perovskite (SrZrO3)_8 containing 1 substitutional C at Zr positions, zero stress, P1, pseudocubic a ≤ b ≤ c by LDA (remark: the same calculation in PBEsol on the r2SCAN+rVV10 structure missed its lab check) => a-axis high-frequency permittivity ε_∞ 4.37, high-frequency dielectric constant along b 4.36, c-axis electronic dielectric constant 4.41
anatase-type TiO2 with Ti-site co-doping by 3 V and 1 Li per 16 formula units, minimum-energy configuration among those examined, symmetry P1, at zero applied stress, ideal anatase axes ordered a ≤ b by PBEsol (remark: the same calculation in PBEsol on the r2SCAN+rVV10 structure missed its lab check) => a-axis high-frequency permittivity ε_∞ 6.75, high-frequency dielectric constant along b 6.58, c-axis electronic dielectric constant 6.24
perovskite BaTiO3:K,Nb with 1 K_Ba and 1 Nb_Ti per 8 formula units, monoclinic Cm, one special quasirandom structure, stress-free, pseudocubic axes a ≤ b ≤ c by PBEsol (remark: the same calculation in PBEsol on the r2SCAN+rVV10 structure missed its lab check) => a-axis high-frequency permittivity ε_∞ 5.95, high-frequency dielectric constant along b 5.95, c-axis electronic dielectric constant 5.90
perovskite PbTiO3, (111) film at 0% biaxial strain, space group Cm, pseudocubic axes a ≤ b ≤ c by LDA (remark: the same calculation in PBEsol on the r2SCAN+rVV10 structure missed its lab check) => a-axis high-frequency permittivity ε_∞ 7.77, high-frequency dielectric constant along b 7.77, c-axis electronic dielectric constant 7.37